First-principles data

compound, space group, case, functional, remark, result
triclinic Ca7Sc2O10 (calcium scandium oxide), "P-1, no. 2", "ion: Cu, by: interstitial, directions: 1", "a search for hops corrected in HSE06 (with a learned potential, which alone relaxed some or all structures)", -, "migration barrier for interstitial Cu along the easiest path, by HSE06 4.28 eV"
tetragonal KHf2N3 (potassium hafnium nitride), "I4/mmm, no. 139", (101) face, PBEsol, -, surface energy 1.2 J/m2
cristobalite-type BPO4, -, -, HSE06, -, calculated least direct gap 9.90 eV
monoclinic ThIr2As (thorium iridium arsenide), "P2_1/c, no. 14", -, r2SCAN, -, volume 20 Å³/atom
triclinic La12AgCu11O36 (lanthanum silver copper oxide), "P-1, no. 2", -, HSE06, the magnetic order is undecided, magnetic moment 0.0 μB/atom
tetragonal K2TaNbO6 (potassium tantalum niobium oxide), "P4/mmm, no. 123", (100) face, r2SCAN, may be polar, surface energy 1.1 J/m2
monoclinic KZnHTe, "P2_1/m, no. 11", -, r2SCAN+rVV10, -, formation energy -0.6 eV/atom
LaY2S4, Cmcm, -, r2SCAN, -, formation energy -2.4 eV/atom
rhombohedral Ru3IrZnGa3 intermetallic, "R-3m, no. 166", (11-20) face, r2SCAN, "on the RuIrZnGa side of (11−20), nearest to Ir and Zn", energy of H2O's fragments side by side in r2SCAN -0.69 eV
tetragonal ZrSiSe, "P4/nmm, no. 129", -, PBEsol, -, calculated band gap 0.0 eV
Cu3RuO6, R-3, -, r2SCAN, -, calculated band gap 0.0 eV
tetragonal MgCr2Pt9 intermetallic, "P4/mmm, no. 123", -, r2SCAN, -, shear modulus 92 GPa; Young's modulus 243 GPa